Calculated properties

formula; space group; system; theory; result
Al3CoSc3Si2; P-62m; -; HSE06; "density of states within about 0.4 eV of the Fermi level 0.229 states/eV per atom; shear modulus (Hill average) 94.11 GPa; Young's modulus (Hill average) 222.2 GPa; elastic constant C11 224.5 GPa; elastic constant C12 56.02 GPa; elastic constant C13 65.34 GPa"
BiAg6Sb; Pmm2; -; TASK; density of states within about 0.4 eV of the Fermi level 0.226 states/eV per atom
Mo2Si; I4/mcm; -; SCAN; density of states within about 0.4 eV of the Fermi level 0.696 states/eV per atom
AgZr2; Immm; -; r2SCAN+SOC; density of states within about 0.4 eV of the Fermi level 0.682 states/eV per atom
InGa5PBi5; Pmm2; -; r2SCAN; density of states within about 0.4 eV of the Fermi level 0.102 states/eV per atom
SbTeSe4; P2/m; -; PBEsol; "density of states within about 0.4 eV of the Fermi level 0.372 states/eV per atom; highest zone-centre vibration of the computed cell 188.3 cm⁻¹"
SrCa3Ag6In2; Pm; -; GAM; "density of states within about 0.4 eV of the Fermi level 0.531 states/eV per atom; energy of mixing from Sr2Ag3In and Ca2Ag3In in the Cm structure 4.367 meV/atom"
Hf3Ni6Zn2Ga; Immm; -; HSE06; density of states within about 0.4 eV of the Fermi level 0.486 states/eV per atom
Ni6TiSi4; P-6m2; -; PBEsol; "density of states within about 0.4 eV of the Fermi level 0.533 states/eV per atom; shear modulus (Hill average) 80.28 GPa; Young's modulus (Hill average) 213.0 GPa; elastic constant C11 298.0 GPa; elastic constant C12 165.6 GPa; elastic constant C13 152.4 GPa"
Re3N; P-6m2; -; HSE06; density of states within about 0.4 eV of the Fermi level 0.346 states/eV per atom
V4Zr3HfGe4; I4mm; -; LDA; density of states within about 0.4 eV of the Fermi level 0.513 states/eV per atom
MnPt7; I4/mmm; -; r2SCAN-L; "density of states within about 0.4 eV of the Fermi level 1.086 states/eV per atom; largest spin moment on one atom 4.087 μB"
CdGeAs2; C2; -; PBEsol; "density of states within about 0.4 eV of the Fermi level 0.228 states/eV per atom; highest zone-centre vibration of the computed cell 265.5 cm⁻¹"
PbZrLa; P4/nmm; -; vdW-DF3-opt1; density of states within about 0.4 eV of the Fermi level 1.250 states/eV per atom
SnCuZnSiAs4; I-4; -; LDA; "density of states within about 0.4 eV of the Fermi level 0.333 states/eV per atom; energy of mixing from Zn2SnSiAs4 and Cu2SnSiAs4 in the I-42m structure 12.10 meV/atom; shear modulus (Hill average) 26.85 GPa; Young's modulus (Hill average) 71.94 GPa; highest zone-centre vibration of the computed cell 404.6 cm⁻¹; Poisson's ratio (Hill average) 0.340"
Bi4SnO7; P-3m1; -; revTPSS; density of states within about 0.4 eV of the Fermi level 0.126 states/eV per atom
Ti6Se5O; P-62m; -; r2SCAN; "density of states within about 0.4 eV of the Fermi level 0.289 states/eV per atom; highest zone-centre vibration of the computed cell 354.1 cm⁻¹"
Al3Ga2O8; C2/m; +2% biaxial strain in the (010) plane, other dimensions held; r2SCAN; "density of states within about 0.4 eV of the Fermi level 0.411 states/eV per atom; energy relative to the unstrained cell 10.49 meV/atom; mean in-plane stress, positive in tension 8.175 GPa"
Co2CaSiGe; Fmm2; -; LDA; density of states within about 0.4 eV of the Fermi level 0.545 states/eV per atom
Ni4BaO8; R-3m; -; PBEsol; "density of states within about 0.4 eV of the Fermi level 0.662 states/eV per atom; spin polarisation near the Fermi level 54.07 %; largest spin moment on one atom 0.723 μB"
Sn2Au3AgPd6; Cm; -; PBEsol; density of states within about 0.4 eV of the Fermi level 0.318 states/eV per atom
SnCd2Se2Te; C2/m; -; HSE12s; density of states within about 0.4 eV of the Fermi level 0.119 states/eV per atom
Ag2YbSi2; Fmmm; -; LDA; density of states within about 0.4 eV of the Fermi level 2.040 states/eV per atom
Mn2BaSb2O; P4/mmm; on the lattice of BaMn2As2O; AM05; "density of states within about 0.4 eV of the Fermi level 0.698 states/eV per atom; largest spin moment on one atom 2.875 μB"